Calculated properties

When the (310) surface of cubic Bi4Au3Sm3 (space group I-43d) is calculated with r2SCAN (remark: 4f levels left out), the valence band maximum below the vacuum level is 3.87 eV.
When the (10-10) surface of trigonal Mo3W2Nb4 (space group P-3m1) is calculated with r2SCAN, the surface energy σ is 3.13 J/m².